We ran DFT (LDA) on the AgCdInS3 (010) surface (space group Cm, No. 8) (d_slab = 4.1 Å) and found that its EA is 4.2 eV. We ran r2SCAN+SOC on a sheet of Ta2Mo3S10 (space group Cm) (2 layers) and found that its E_vac − E_F is 6.0 eV.